Compound; System; Method; Remark; Base-10 logarithm of the reaction probability per incident gas molecule at 300 °C, if not blocked by the layer
the reaction HCOOH* → HCO* + OH* on Ru(10-15) precovered with 2.2 tmm per nm²; 1.35 nm² cell, tmm: trimethylenemethane; harmonic transition-state theory on rev-vdW-DF2; "this method missed its lab check on clean surfaces' barriers; the layer has a lower arrangement that the search missed; counts from the reactant's rearranged layer; the search may have missed a lower arrangement of the layer; any barrier to entering the layer is left out"; 0.0